DFT results

crystal, space group, system, method, remark, result, observed
Sn7VO16, R-3, -, r2SCANh, -, computed electronic band gap 2.47 eV, -
Ta2N, P-31m, (0001) surface, r2SCAN meta-GGA, -, work function 4.85 eV, -
ordered Hf0.25Zr0.75O2, P-1, -, r2SCAN+rVV10, -, net magnetic moment μ 0.00 Bohr magnetons per atom, -
Li5Sr2Pd5, Pmmm, interstitial Be atom, r2SCAN meta-GGA, "with one Li atom pushed out of its site, with the framework broken", Be binding energy (one added atom) -0.26 eV, -
MgNi2Si2, I4/mmm, "(114) face, spin-restricted", r2SCAN meta-GGA, -, work function 4.22 eV, -
BaAg5In, I-4m2, -, r2SCAN meta-GGA, -, elastic shear modulus 20 GPa; Young's modulus 54 GPa, -
Ba8Zr3Sb4O24, I4/mmm, -, "HSE06 with spin-orbit coupling where it matters, over all directions", -, average electron effective mass 0.57 m_0, -
Sc2RuRh, Fm-3m, (331) surface, r2SCAN+rVV10, -, work function 3.89 eV, -
BaZn2O3, Immm, -, r2SCAN meta-GGA, -, r2SCAN high-frequency relative permittivity 4.37, -
GeSi7O16, Immm, -, r2SCAN meta-GGA, -, EST (hole) 0.01 eV; depth of the hole polaron level 0.87 eV, -
W, Im-3m, (110) face, r2SCAN meta-GGA, -, work function 4.87 eV, "work function = 5.25 eV ((110) face, clean surface before Cs exposure)"
Ca4Al6O12Te, I-43m, -, r2SCAN meta-GGA, -, calculated density 2.78 g/cm³; formation energy with respect to competing phases -5 meV per atom; cohesive energy (E_coh) 6.09 eV/atom, -
InSnTe, R-3m, -, r2SCAN+rVV10, -, bulk modulus 27 GPa, -
HoFe2Si2, I4/mmm, -, r2SCAN meta-GGA, 4f moments left out, net magnetic moment μ 1.00 Bohr magnetons per atom, -
Mg2Au5Ga, Pbam, -, r2SCAN meta-GGA, -, mean atomic volume 17.1 Å3/atom, -
ZrMo2O8, P-3m1, -, optB86b-vdW, -, net magnetic moment μ 0.00 Bohr magnetons per atom, -
YCrO3, Pnma, (121) face, r2SCAN meta-GGA, "on (121), next to Cr and O", dissociative adsorption barrier of gas-phase H2 (r2SCAN) 0.03 eV; r2SCAN E_act for H2_ads dissociation 0.26 eV; energy of the H2 dissociation transition state with the r2SCAN functional 0.03 eV, -
YCu6Al6, Immm, (001) face, r2SCAN meta-GGA, -, E_surf 1.59 J/m^2, -
Tl3TaSe4, I-43m, -, r2SCAN meta-GGA, -, mean atomic volume 31.7 Å3/atom, -
LiRh2Bi, Fm-3m, -, r2SCAN meta-GGA, -, E_form -0.29 eV/atom, -
AgIn3As2Se2, P-4m2, -, r2SCAN+rVV10, -, bulk modulus 56 GPa, -
TlBiO3, R3c, -, "HSE06 with spin-orbit coupling where it matters, at 300 K", -, "m*_DOS,e (HSE06) 3.27 m_0", -
LN-type ZnSnO3, -, (11-20) face, r2SCAN+rVV10, -, ionisation energy 7.23 eV, -
Pb4ZrTi3O12, I4mm, (310) face, r2SCAN meta-GGA, -, E_surf 0.93 J/m^2, -